First-principles data

| crystal | system | theory | remark | reaction energy for dissociation at 0 K [eV] |
|---|---|---|---|---|
| CO elimination from gaseous Mo(CO)(N2)⁺ yielding Mo(N2)⁺ | - | ωB97M-V//ωB97X-D3(BJ) | not checked against measurements | 1.20 |
| gas-phase dissociation GaCl2(NMe2)⁻ → GaCl2⁻ + NMe2 | - | ωB97M-V//ωB97X-D3(BJ) | not checked against measurements | 1.21 |
| OH⁻ loss from Sb(OH)3⁻ to form Sb(OH)2 in the gas phase | - | ωB97M-V//ωB97X-D3(BJ) | not checked against measurements | 2.28 |
| ZnFBr⁺ → ZnF⁺ + Br (gas phase) | - | ωB97M-V//ωB97X-D3(BJ) | not checked against measurements | 2.07 |
| gas-phase dissociation HfCpH⁺ → HfH⁺ + Cp | - | ωB97M-V//ωB97X-D3(BJ) | not checked against measurements; spin-contaminated | 5.08 |
| SiFClBr⁺ → SiClBr⁺ + F (gas phase) | - | ωB97M-V//ωB97X-D3(BJ) | not checked against measurements | 5.99 |
| the gas-phase dissociation CF2BrCF2Br⁺ → CF2BrCFBr + F⁺ | parent molecule: 1,2-dibromotetrafluoroethane | ωB97M-V//ωB97X-D3(BJ) | not checked against measurements | 11.81 |
| P(SH)⁺ → P⁺ + SH (gas phase) | - | ωB97M-V//ωB97X-D3(BJ) | not checked against measurements | 4.88 |
| dissociation of LuI⁺ in vacuum into a neutral lutetium atom and a singly charged iodine cation | - | ωB97M-V//ωB97X-D3(BJ) | not checked against measurements; includes a large, rough spin-orbit shift; an atom's spin-orbit lowering may be too small | 7.13 |
| gas-phase fragmentation of the BBr2⁻ anion to BBr⁻ and atomic bromine | - | ωB97M-V//ωB97X-D3(BJ) | not checked against measurements | 4.18 |
| gas-phase dissociation GaMe2(iPr)⁻ → GaMe2⁻ + iPr | - | ωB97M-V//ωB97X-D3(BJ) | not checked against measurements; the ion is at best metastable | 1.76 |
| the gas-phase dissociation CoEt(CO)3⁺ → CoEt(CO)2⁺ + CO | - | ωB97M-V//ωB97X-D3(BJ) | not checked against measurements; far from the other functionals; the double hybrid and the other functionals disagree | 0.75 |
| the gas-phase dissociation CHF=CH⁻ → C2HF⁻ + H | parent molecule: 2-fluorovinyl radical | ωB97M-V//ωB97X-D3(BJ) | not checked against measurements | 3.89 |
| gas-phase dissociation GeF4(OH2)⁺ (in loosely held pieces) → GeF3(OH2) + F⁺ | - | ωB97M-V//ωB97X-D3(BJ) | not checked against measurements; DFT may falsely share the charge between the ion's pieces | 10.66 |
| gas-phase fragmentation of the C2F5Br⁻ anion to CF3CFBr⁻ and atomic fluorine | parent molecule: bromopentafluoroethane | ωB97M-V//ωB97X-D3(BJ) | not checked against measurements | 3.76 |
| gas-phase reaction SiH3SiH⁻ → Si(SiH3) + H⁻ | - | ωB97M-V//ωB97X-D3(BJ) | not checked against measurements | 4.00 |
| CO elimination from gaseous Fe(CO)3(NH3)⁺ yielding Fe(CO)2(NH3)⁺ | - | ωB97M-V//ωB97X-D3(BJ) | not checked against measurements; far from the other functionals; a ground state's spin is unsure | 0.92 |
| the gas-phase dissociation NbOCl⁻ → NbCl⁻ + O | - | ωB97M-V//ωB97X-D3(BJ) | not checked against measurements; a ground state's spin is unsure | 8.02 |
| the gas-phase dissociation Ni(C2Me2)(CO)3⁺ → Ni(CO)3⁺ + MeC≡CMe | C2Me2: 2-butyne | ωB97M-V//ωB97X-D3(BJ) | not checked against measurements; far from the other functionals; the double hybrid and the other functionals disagree | 1.44 |
| gas-phase dissociation AlMe2(acac)⁺ → AlMe(acac) + CH3⁺ | acac: acetylacetonato | ωB97M-V//ωB97X-D3(BJ) | not checked against measurements | 5.59 |
| gas-phase reaction CrO2Br⁻ → CrO2 + Br⁻ | - | ωB97M-V//ωB97X-D3(BJ) | not checked against measurements | 3.23 |
| the gas-phase dissociation BH2(CF3)⁺ → BH2⁺ + CF3 | - | ωB97M-V//ωB97X-D3(BJ) | not checked against measurements | 1.10 |
| the gas-phase dissociation W(iPr)Cl5⁻ → W(iPr)Cl4 + Cl⁻ | - | ωB97M-V//ωB97X-D3(BJ) | not checked against measurements; far from the other functionals | 2.08 |
| the gas-phase dissociation Mo(iPr)F5⁺ (in loosely held pieces) → Mo(iPr)F4⁺ (as loosely held pieces) + F | - | ωB97M-V//ωB97X-D3(BJ) | not checked against measurements; a ground state's spin is unsure; DFT may falsely share the charge between the ion's pieces | 4.05 |